r2SCAN+SOC gives Ca2MgIn6 [No. 164] (remark: doubtful: it includes the strain energy of another functional's geometry) a heat of formation of -0.37 eV/atom.